DFT results

crystal, symmetry, system, functional, remark, result
bare β-Si3N4(0001) surface, -, "reaction HfCl4 → HfCl3* + Cl* (dissociative adsorption), 1.50 nm² supercell", r²SCAN+rVV10, other bonds change too; the saddle covers only a later part of the step, d(Hf–N) at the TS (bond formed) 2.18 Å; d(Cl–Si) at the TS (bond formed) 2.64 Å; TS bond length of the Hf–Cl bond that is cleaved 4.04 Å; lower bound on the size of the imaginary frequency along the reaction coordinate at the TS 181 cm⁻¹
clean W(110) surface, -, "reaction MoO2Cl2 → MoO2Cl2* (between the inhibitors) at a full inhibitor layer of pyridine (bound by pyridine → C5H4N* + ½ H2; 4.7 per nm²), surface cell area 1.48 nm²", rev-vdW-DF2//r²SCAN+rVV10, "not checked against measurements; the inhibitors move aside, over an unknown barrier", "ΔE, separated reactants → adsorbed products -0.95 eV"
IGZO, "P2/m, #10", "N–Si defect pair (N_{O}–Si_{Ga}), Ga and Zn ordered in rows, charge 0, C1 symmetry, local vibrational mode: the highest of 4, shared by the defect's N and Si", PBEsol at r²SCAN's lattice, "its lab check passed, but had no case like this", harmonic frequency ω 886 cm⁻¹
silicon, -, "Ge–vacancy defect pair (Ge_{Si}–Va_{Si}), charge -1, spin 3/2, about C3v symmetry, nucleus: Si with 4 Si at 2.36 to 2.37 Å, 6.54 Å from the atom with the most spin, mean of 3 alike", PBEsol on HSE06 geometries, the ground state is unsure; the isotropic part lacks core polarization, A_iso(²⁹Si) -4.74 MHz; anisotropic ²⁹Si hyperfine constant b (A∥ = a + 2b) -1.16 MHz